Simulation summary

- rhombohedral Ca4N2ClI (space group R-3m), (11-20) facet, 7.4 Å thick layer: SOGGA conduction band minimum below the vacuum level 1.96 eV
- monoclinic dithallium tritelluride (space group C2/c), (010) facet, 9.7 Å thick layer: PBEsol conduction band minimum below the vacuum level 4.07 eV
- orthorhombic Pb2CdS3 (space group Immm), (001) facet, 12.1 Å thick layer: HSE06 conduction band minimum below the vacuum level 3.02 eV
- chalcopyrite ZnSnN2 (space group I-42d), (110) surface, 10.0 Å film: MVS conduction band minimum below the vacuum level 4.66 eV
- orthorhombic InB4Sb5 (space group Imm2), (100) facet, 7.5 Å thick layer: r2SCAN conduction band minimum below the vacuum level 4.38 eV
- monoclinic K2Sn3Te5 (space group C2/m), (100) facet, 13.6 Å thick layer: BEEF-vdW conduction band minimum below the vacuum level 3.71 eV
- CdHgZnSe3 (space group Cm), (010) surface, 6.3 Å film: LDA conduction band minimum below the vacuum level 4.22 eV
- trigonal NaLiZnTe2 (space group P3m1), (11-20) facet, 6.6 Å thick layer: r2SCAN+SOC conduction band minimum below the vacuum level 2.96 eV
- Li2ZrF6 (space group P-31m), (11-20) surface, 7.5 Å film: PBEsol conduction band minimum below the vacuum level 3.49 eV
- monoclinic cobalt phosphosulphide (space group P21/c), (010) facet, 5.3 Å thick layer: LDA conduction band minimum below the vacuum level 4.88 eV
- YInI6, isolated sheet: PBEsol conduction band minimum below the vacuum level 4.63 eV
- rhombohedral ZnInPS (space group R3m), (11-20) facet, 16.0 Å thick layer: vdW-DF2 conduction band minimum below the vacuum level 4.59 eV
- Pb2SeTe (space group P2/m), (110) surface, 11.5 Å film: PBEsol conduction band minimum below the vacuum level 4.14 eV
- triclinic KHSe3 (space group P-1), (001) facet, 6.3 Å thick layer: HSEsol conduction band minimum below the vacuum level 3.39 eV
- Rb2RuCl5Br (space group I4mm), (100) surface, 7.0 Å film: HSEsol conduction band minimum below the vacuum level 5.39 eV
- double perovskite Ca2FeOsO6, (010) facet, 11.0 Å thick layer: PBEsol (remark: doubtful) conduction band minimum below the vacuum level 4.44 eV
- WMoSSe3, In substituting for W in a sheet, 1 in 6: MS0 (remark: doubtful) conduction band minimum below the vacuum level 5.17 eV
- rhombohedral MgPbS2 (space group R-3m), (11-20) facet, 7.8 Å thick layer: HSE06 conduction band minimum below the vacuum level 2.84 eV
- monoclinic Sb4S3Te3 (space group P2/m), isolated sheet, N = 3 layers: rMS-RPBEl (remark: doubtful: the cells may differ in a second way, such as a distortion that only some of them made, so their differences needn't come from the stated change) conduction band minimum below the vacuum level 4.68 eV
- orthorhombic MoSeTe (space group Imm2), isolated sheet, 1L nanosheet: TASK conduction band minimum below the vacuum level 3.64 eV
- monoclinic Ti2HgBr4 (space group C2/m), (010) facet, 6.9 Å thick layer: HISS conduction band minimum below the vacuum level 3.45 eV
- AuCoF6, Ni atom occupying a Co lattice site in a sheet, substituted fraction x = 1/4: BEEF-vdW conduction band minimum below the vacuum level 7.91 eV
- rhombohedral LiSnAs (space group R-3m), (10-11) facet, 7.2 Å thick layer: HSE06 conduction band minimum below the vacuum level 3.13 eV
- tetragonal GaAlSb2 (space group I-42d), (110) facet, 17.4 Å thick layer: r2SCAN+D4 conduction band minimum below the vacuum level 4.01 eV
- LiTl2TiCl6, (10-10)-oriented slab, ≈12-Å-thick layer with the outermost Cl substituted by F, indices in the ordered crystal's lattice basis: r2SCAN conduction band minimum below the vacuum level 3.57 eV
- rhombohedral disodium hexachloropalladate (space group R-3), isolated sheet, N = 4 layers: rSCAN conduction band minimum below the vacuum level 6.20 eV
- 2H-tungsten(IV) telluride, isolated sheet, N = 3 layers: HSE06 conduction band minimum below the vacuum level 3.56 eV
- HgZn2Se2Te (space group P3m1), (11-20) surface, 8.4 Å film: r2SCAN conduction band minimum below the vacuum level 4.13 eV
- tetragonal In2AsBi (space group I-42d), (110) facet, 9.2 Å thick layer: TASK conduction band minimum below the vacuum level 3.52 eV
- rhombohedral HgGaSbTe (space group R3m), (11-20) facet, 8.9 Å thick layer: MS0 conduction band minimum below the vacuum level 4.13 eV
- orthorhombic TlSbO4 (space group Cmmm), (010) facet, 10.8 Å thick layer: r2SCAN conduction band minimum below the vacuum level 6.95 eV
- monoclinic Al3BNP3 (space group Cm), (010) facet, 5.2 Å thick layer: HSE06 conduction band minimum below the vacuum level 4.80 eV